Simulation summary

Mg-substituted polar orthorhombic Hf$_{0.5}$Zr$_{0.5}$O$_{2}$ with Mg on 3.12% of cation sites and 1.56% of the O sites vacant to compensate it, (001) film at 0% biaxial strain, one quasi-random Zr16Hf15MgO63 cell, uniform polarization reversal through the tetragonal structure by DFT-PBEsol (remark: not checked against measurements) → switching barrier 48.9 meV per formula unit, energy of the reversed state relative to the start, with the dopants left in place 9.4 meV per formula unit, spontaneous polarization (half the charge switched along c) 50.3 μC/cm²
polar orthorhombic (Pca21) HfO2 with Ni on 9.38% of the cation sites and compensating vacancies on 4.69% of the O sites, stress-free, one quasi-random Hf29Ni3O61 cell, lowest unconstrained path found for polarization reversal in 32 formula units by r2SCAN+rVV10 (remark: not checked against measurements; its saddle is one of uniform reversal) → switching barrier 32.7 meV per formula unit
AlN (wurtzite), Y content 16.7% of cation sites, (0001) film at -1% biaxial strain, one quasi-random Al40Y8N48 cell, lowest unconstrained path found for polarization reversal in 48 formula units by r2SCAN+rVV10 (remark: not checked against measurements) → switching barrier 64.1 meV per formula unit
Sc-substituted polar orthorhombic ZrO$_{2}$ with Sc on 12.5% of cation sites and 3.12% of the O sites vacant to compensate it, stress-free, one quasi-random Zr28Sc4O62 cell, uniform polarization reversal with oxygen crossing the cation planes, through Pbcm by HSE06 on r2SCAN+rVV10 geometries (remark: not checked against measurements; the polar phase is strongly distorted) → switching barrier 191.2 meV per formula unit
polar orthorhombic (space group No. 29) Hf$_{0.5}$Zr$_{0.5}$O$_{2}$ co-substituted with La (3.12% of cation sites) and Sc (3.12% of cation sites) plus compensating O-site vacancies (1.56% of O sites), stress-free, one quasi-random Hf15Zr15LaScO63 cell, lowest unconstrained path found for polarization reversal in 32 formula units by r2SCAN+rVV10 (remark: not checked against measurements) → switching barrier 39.6 meV per formula unit
Mg-substituted polar orthorhombic ZrO$_{2}$ with Mg on 3.12% of cation sites and 1.56% of the O sites vacant to compensate it, (111) film at -1% biaxial strain, one quasi-random Zr31MgO63 cell, lowest unconstrained path found for polarization reversal in 32 formula units by HSE06 on r2SCAN+rVV10 geometries (remark: not checked against measurements) → switching barrier 26.3 meV per formula unit
Ca/Hf co-substituted wurtzite GaN with cation-site fractions of 8.33% Ca and 8.33% Hf, stress-free, one quasi-random Ga40Ca4Hf4N48 cell, uniform polarization reversal through the layered hexagonal structure by DFT-PBEsol (remark: not checked against measurements) → switching barrier 317.9 meV per formula unit, energy of the reversed state relative to the start, with the dopants left in place 12.4 meV per formula unit, spontaneous polarization (half the charge switched along c) 123.4 μC/cm²
polar orthorhombic (Pca21) HfO2 with Si on 12.5% of the cation sites, with the dopants filling adjacent cation planes in turn, normal to the polar phase's a axis, stress-free, Hf28Si4O64 cell, lowest unconstrained path found for polarization reversal in 32 formula units by DFT-PBEsol (remark: not checked against measurements; the saddle is unconfirmed) → switching barrier 36.9 meV per formula unit
polar orthorhombic (Pca21) HfO2 with uncompensated vacancies on 3.12% of the O sites, (111) film at -2% biaxial strain, Hf32O62 cell, lowest unconstrained path found for polarization reversal in 32 formula units by DFT-PBEsol (remark: not checked against measurements; a path that begins at a vacancy wasn't tried) → switching barrier 26.3 meV per formula unit
polar orthorhombic (Pca21) HfO2 with Gd on 6.25% of the cation sites, Ti on 3.12% of the cation sites and compensating vacancies on 1.56% of the O sites, stress-free, one quasi-random Hf29Gd2TiO63 cell, uniform polarization reversal with the polar and spacer layers swapping roles by r2SCAN+rVV10 (remark: not checked against measurements; another path to the same state is lower) → switching barrier 87.1 meV per formula unit
Al-substituted polar orthorhombic HfO$_{2}$ with Al on 6.25% of cation sites and 1.56% of the O sites vacant to compensate it, (111) film at 0% biaxial strain, one quasi-random Hf30Al2O63 cell, uniform polarization reversal through the tetragonal structure by DFT (LDA) (remark: not checked against measurements; the tetragonal structure is distorted) → switching barrier 56.6 meV per formula unit, energy of the reversed state relative to the start, with the dopants left in place 37.4 meV per formula unit, spontaneous polarization (half the charge switched along c) 48.3 μC/cm²
polar orthorhombic (Pca21) Hf0.5Zr0.5O2 with La on 3.12% of the cation sites, Ga on 3.12% of the cation sites and compensating vacancies on 1.56% of the O sites, stress-free, one quasi-random Hf15Zr15LaGaO63 cell, uniform polarization reversal through the tetragonal structure by r2SCAN+rVV10 (remark: not checked against measurements; the tetragonal structure is distorted) → switching barrier 49.1 meV per formula unit, energy of the reversed state relative to the start, with the dopants left in place 26.4 meV per formula unit, spontaneous polarization (half the charge switched along c) 48.0 μC/cm²